DFT results

## BaFeS₂O₈ (No. 164), uniaxial ε_[0001] = +1.5%, ε⊥ = 0
HSE06 results
largest spin moment on one atom: 3.655 μB
energy relative to the unstrained cell: 0.772 meV/atom
uniaxial stress, positive in tension: 1.122 GPa

## ZnY₂GeN₄ (No. 121)
N12 results
elastic Debye temperature: 353.4 K

## Ce₂Ru₂Al₂C (No. 12), ε_[100] = -1.5%, uniaxial
SevenNet-0 (machine-learned potential) results
energy relative to the unstrained cell: 0.978 meV/atom
uniaxial stress, positive in tension: -1.077 GPa

## MgZnSSe (No. 160), biaxially strained by +1% in the (101̄0) plane
PBEsol results
volume: 22.8 Å³ per atom

## MgGa₂O₄ (No. 62), [100], [010] shear strain component = +3.38%
PET-OMAD-S (machine-learned potential) results
energy relative to the unstrained cell: 1.860 meV/atom
shear stress: 1.839 GPa

## WNi₂Zn₃ (No. 123)
AM05 results
density of states within about 0.2 eV of the Fermi level: 0.434 states/eV per atom

## Cs2PoBr6 (Fm-3m)
r2SCAN results
lowest optical phonon at the zone centre (negative if imaginary): 23.87 cm⁻¹
mean electronic relative permittivity: 3.555
long-wavelength refractive index (mean over directions): 1.886
birefringence (extraordinary less ordinary index): 0.000

## chalcopyrite CdSnAs₂, biaxially strained by +1.5% in the (110) plane
PBEsol results
lattice constant a: 6.121 Å
lattice constant c: 12.19 Å
density: 5.542 g/cm³
mean distance to the nearest neighbour: 2.637 Å
shortest distance from Cd to its first shell of neighbours: 2.645 Å
longest distance from Cd to its first shell of neighbours: 2.660 Å
expt.: unstrained CdSnAs2 (chalcopyrite, I-42d): a = 6.094, c = 11.918 Å (x-ray diffraction), density 5.72 g/cm³

## Rb₄ZnCdGeSn (No. 8), Cm ordering, 67% unlike pairs
HSE06 results
remark: doubtful: it includes the strain energy of another functional's geometry
energy relative to the Cm order with 100% unlike pairs: 0.814 meV/atom

## Lu2Fe2O3Se2 (I4/mmm), on the lattice of Pr2Fe2O3Se2
r2SCAN results
net moment: 0.89 μB per atom

## FePt₅ (No. 65), (010)-layered antiferromagnetic order
N12 results
remark: doubtful: it includes the strain energy of another functional's geometry
energy relative to the ferromagnetic start: 24.37 meV per Fe atom

## Mg₆CuGa (No. 38), [100], [010] shear strain component = +0.75%
PBEsol results
remark: doubtful: the k-mesh, or the interpolation on it, may be too coarse
density of states within about 0.2 eV of the Fermi level: 0.292 states/eV per atom

## SC16 GaAs (Pa-3)
PBEsol results
bulk modulus: 68 GPa
expt.: GaAs (cubic, F-43m): bulk modulus 75 GPa

## MgCu₄P₂ (No. 166)
WC results
density of states within about 0.2 eV of the Fermi level: 0.149 states/eV per atom

## Fe₂IrZn (No. 65), spiral order, spins rotating in 120° steps
r2SCAN results
remark: doubtful: it relaxed to a cell whose proportions differ from the given one's by over 8%
calculated band gap: 0.00 eV

## Na4GaCl5 (C2/m)
r2SCAN results
mean electron mass: 1.45 electron masses

## Ta₆WPd (No. 139)
PBEsol results
volume: 17.0 Å³ per atom

## SiSe₂ (No. 164), biaxially strained by +2.25% in the (0001) plane
TASK results
remark: doubtful
hole mass (harmonic mean over directions): 1.038 m_e

## TlSb₂ (No. 191)
PBEsol+SOC results
density of states within about 0.2 eV of the Fermi level: 0.507 states/eV per atom

## W2MnPtNi2 (P4mm), +1.6% biaxial strain in the (100) plane
PBEsol results
volume: 13.5 Å³ per atom

## Ca₂AsI (No. 156), [0001], [11̄00] shear strain component = +2.25%
GW (G₀W₀@PBE) results
calculated band gap: 2.94 eV

## C₄H₁₂Br₄CuN₂ (No. 15), P = 12 GPa
HSE06+D3 results
net moment: 0.04 μB per atom

## Au2Ag3 (Immm), +1.8% shear strain between [010] and [100]
r2SCAN results
density of states within about 0.2 eV of the Fermi level: 0.236 states/eV per atom
energy relative to the unstrained cell: 0.757 meV/atom
shear stress: 0.745 GPa

## Ti₂Mn₂Pt₂AlGe (No. 115)
optB86b-vdW results
calculated band gap: 0.00 eV